Calculated properties

## the reaction H2O* + F* → HF* + OH* on Ru(0001)
harmonic transition-state theory on r2SCAN+rVV10//rev-vdW-DF2 results
remark: the same calculation in rev-vdW-DF2 missed its lab check on barriers
log10 of the backward rate constant in s⁻¹ (300 °C, per site at unit coverages): 12.5

## reaction Mo(N(CH3)2)* + H* → Mo* + HN(CH3)2* on Mo(111)
harmonic transition-state theory on rev-vdW-DF2 results
remark: this method missed its lab check on barriers
log10 of the backward rate constant in s⁻¹ (300 °C, per site at unit coverages): 8.1

## H2O(ads) → OH(ads) + H(ads) on MoSi2(112) (tetragonal, Si termination, O precoverage 14.5 nm⁻²), surface cell area 1.24 nm²
harmonic transition-state theory on rev-vdW-DF2 results
remark: this method missed its lab check on clean surfaces' barriers; the surface itself rearranges; the layer rearranges into a lower form than its reference; the layer has a lower arrangement that the search missed; the barrier may be too high, as the path starts above the reactants' lowest state; the layer rearranges into a higher form than its reference, and a lower one may exist; may include a further rebuilding of the surface
log10 of the backward rate constant in s⁻¹ (300 °C, per site at unit coverages): -3.1

## surface reaction CCCC_ads → CCC_ads + C_ads at the Ni/Si-terminated (111) surface of NiSi
harmonic transition-state theory on RPBE//rev-vdW-DF2 results
remark: the surface itself rearranges; the saddle has no imaginary mode on a rigid slab; the barrier may be too low, as DFT didn't follow the whole path; the barrier may be far too high, as the path may not begin at the reactant's lowest pose
log10 of the backward rate constant in s⁻¹ (300 °C, per site at unit coverages): -2.4

## F-transfer step from adsorbed Al(CH3)3F to the Rh(111) surface, Al(CH3)3F* → Al(CH3)3* + F*
harmonic transition-state theory on rev-vdW-DF2 results
remark: this method missed its lab check on barriers; only an estimate, as no saddle converged
log10 of the backward rate constant in s⁻¹ (300 °C, per site at unit coverages): 11.5

## the reaction Ti(CH3CH(CH3)O)3* → Ti(CH3CH(CH3)O)2* + CH3CH(CH3)O* on Si-terminated C49-TiSi2(021) (axes a < c < b)
harmonic transition-state theory on rev-vdW-DF2 results
remark: this method missed its lab check on barriers; the surface itself rearranges
log10 of the backward rate constant in s⁻¹ (300 °C, per site at unit coverages): 4.2

## the reaction TaBr5* + AlI3* → AlBrI3* + TaBr4* on Al-terminated Al3Ta(110)
harmonic transition-state theory on optB88-vdW//rev-vdW-DF2 results
remark: the same calculation in rev-vdW-DF2 missed its lab check on barriers; a bond is so stretched that an adsorbate may be little more than its pieces; further bonds break past the saddle
log10 of the backward rate constant in s⁻¹ (300 °C, per site at unit coverages): 1.5

## reaction Al(CH3CH(CH2)CH3)(Cp)* → Al(Cp)* + CH3CH(CH2)CH3* on Al-terminated θ-CuAl2(001)
harmonic transition-state theory on optB88-vdW//rev-vdW-DF2 results
remark: the same calculation in rev-vdW-DF2 missed its lab check on barriers; the path may not begin at the reactant's pose
log10 of the backward rate constant in s⁻¹ (300 °C, per site at unit coverages): 9.5

## the reaction MoO2(NH3)* → MoO2* + NH3* on Mo/N-terminated β-Mo2N(001)
harmonic transition-state theory on rev-vdW-DF2 results
remark: this method missed its lab check on barriers; the program warned about an electronic state
log10 of the backward rate constant in s⁻¹ (300 °C, per site at unit coverages): 6.3

## the reaction Ti(N(CH3)2)2* + H* → Ti(N(CH3)2)* + HN(CH3)2* on Al-terminated Al3Ti(110)
harmonic transition-state theory on r2SCAN+rVV10//rev-vdW-DF2 results
remark: the same calculation in rev-vdW-DF2 missed its lab check on barriers; the program warned about an electronic state; the saddle is only one stage's, and another may be higher; DFT didn't follow the whole path
log10 of the backward rate constant in s⁻¹ (300 °C, per site at unit coverages): 6.8

## splitting of surface-bound BC into surface-bound B and C atoms on (10-12)-oriented, Si-terminated TaSi2
harmonic transition-state theory on rev-vdW-DF2 results
remark: this method missed its lab check on barriers; the surface itself rearranges
log10 of the backward rate constant in s⁻¹ (300 °C, per site at unit coverages): 4.2

## the reaction HCOOH* + F* → HCOO* + HF* on Ir(111)
harmonic transition-state theory on rev-vdW-DF2 results
remark: this method missed its lab check on barriers
log10 of the backward rate constant in s⁻¹ (300 °C, per site at unit coverages): 7.2